Simulation summary

YSc3C2Te2 (P3m1) | HSE06 | mean density of states in a window of roughly ±0.2 eV centred on E_F: 0.177 states/eV per atom
hexagonal Zr₂InN (P6₃/mmc), +1.5% equibiaxial strain in (0001) | WC | mean density of states in a window of roughly ±0.2 eV centred on E_F: 0.444 states/eV per atom